Simulation summary

monoclinic ZrO2 (P21/c), Pd on Zr's site, net spin 1 μB at charge -1 and 0 μB at charge -2, in a metastable form at charge -1 by HSE06 (remark: the carrier changes its orbital on the way; such barriers missed their lab check, and real ones can be far lower) → Marcus-theory energy barrier to electron capture, initial charge -1 1.11 eV
quartz (SiO2) (No. 154), Va_O-C_O complex, N↑ − N↓ equivalent to 1 μB at q = +1 and 2 μB at q = 0 by HSE06 (remark: the spin is unsure; a lower electronic state was found; the carrier changes its orbital on the way; such barriers missed their lab check, and real ones can be far lower) → Marcus-theory energy barrier to electron capture, initial charge +1 0.24 eV, non-radiative hole-capture barrier by Marcus theory, starting from charge state 0 0.14 eV
rhombohedral perovskite LaAlO3, Va_Al, total magnetic moment 2 μB for q = +1 and 1 μB for q = 0, metastable configuration at q = 0 by HISS (remark: the same atoms are lower as another defect; the carrier changes its orbital on the way; such barriers missed their lab check, and real ones can be far lower) → Marcus-theory energy barrier to electron capture, initial charge +1 2.01 eV, non-radiative hole-capture barrier by Marcus theory, starting from charge state 0 0.02 eV
diamond-cubic Ge, Va_Ge-B_Ge complex, N↑ − N↓ equivalent to 1 μB at q = 0 and 0 μB at q = -1 by HSE06 (remark: the spin is unsure; the pair isn't bound at some charges; such barriers missed their lab check, and real ones can be far lower) → non-radiative hole-capture barrier by Marcus theory, starting from charge state -1 0.00 eV
monoclinic HfO2, Lu_Hf-In_Hf complex, total magnetic moment 1 μB for q = -1 and 0 μB for q = -2, metastable configuration at q = -2 by HISS (remark: one charge is never the lowest (negative U); the pair isn't bound at some charges; the host also self-traps holes; such barriers missed their lab check, and real ones can be far lower) → non-radiative hole-capture barrier by Marcus theory, starting from charge state -2 0.01 eV
zincite (ZnO), H_i-Sn_Zn complex, N↑ − N↓ equivalent to 1 μB at q = +2 and 0 μB at q = +1 by HISS (remark: one charge is never the lowest (negative U); the pair isn't bound at some charges; such barriers missed their lab check, and real ones can be far lower) → Marcus-theory energy barrier to electron capture, initial charge +2 0.26 eV, E_b,p (classical, CC diagram, q = +1 before capture) 0.07 eV, non-radiative hole-capture barrier by Marcus theory, starting from charge state +1 0.05 eV
beta-Ga2O3 (C2/m), N on O's site next to a vacancy of Ga, on the Ga site with 4 O neighbours at a mean 1.84 Å and the O site with 3 Ga neighbours at a mean 1.87 Å, net spin 1 μB at charge +1 and 2 μB at charge 0, in a metastable form at charge +1 by HISS (remark: it has rearranged away from the named sites; the same atoms are lower as another defect; one charge is never the lowest (negative U); one vibration describes it poorly; from an extrapolated curve; such barriers missed their lab check, and real ones can be far lower) → Marcus-theory energy barrier to electron capture, initial charge +1 0.20 eV
bixbyite In2O3 (Ia-3), Co on In's site, on the In site with 6 O neighbours at a mean 2.18 Å, net spin 1 μB at charge +1 and 2 μB at charge 0, in a metastable form at charge 0 by HSE06 (remark: a lower electronic state was found; such barriers missed their lab check, and real ones can be far lower) → Marcus-theory energy barrier to electron capture, initial charge +1 0.05 eV